Simulation summary

1. FeRuN4 (space group P21212): r2SCAN average volume per atom 8.3 Å3/atom
2. Mg4Zn3O7 (space group R-3m), R-3m site ordering, fraction of unlike pairs = 43%: PBEsol calculated minimum direct band gap 2.736 eV
3. Ge3Si3C2 (space group Pmm2): CHGNet 0.3.0 (machine-learned potential) (remark: doubtful: it relaxed to a cell whose proportions differ from the given one's by over 8%) average volume per atom 15.7 Å3/atom
4. In2Ga5PSb6 (space group R3m), under uniaxial strain of +3.6% in the [0001] direction, other dimensions fixed: HSE06 calculated E_gap 0.00 eV
5. KScBi2O6 (space group R3): WC directionally averaged hole effective mass (harmonic mean) 1.079 m_0
6. YZn2Ga2 (space group P4/nmm): PBEsol ΔE_f -0.47 eV/atom
7. Cd5MgS5Se (space group Cm): r2SCAN average of the 4 shortest interatomic distances from the Mg site 2.486 Å
8. CH3Cl3Sn (space group Pnma), [001]–[010] shear strain: +3.6%: r2SCAN+D3(BJ) conduction-band effective mass 0.74 m_0
9. Fe2Co (space group P-3m1), -1.2% isotropic strain within the (0001) plane: r2SCAN net magnetic moment μ 2.44 μB/atom
10. Cr3C2 (space group P4/mbm): OFR2 density of states within about 0.2 eV of the Fermi energy 0.906 states/eV per atom
11. LuPd5Al2 (space group I4/mmm): HSE06 calculated E_gap 0.00 eV
12. Cu2CdSiSe2Te2 (space group C2): SevenNet-0 (machine-learned potential) G_VRH 11.77 GPa, Young's modulus E in the Hill approximation 32.66 GPa, Poisson's ratio from the Hill-averaged bulk and shear moduli 0.388, isotropic aggregate V_P 3.420 km s⁻¹, v_t (polycrystal) 1.465 km s⁻¹, elastic Debye temperature θ_D 166.9 K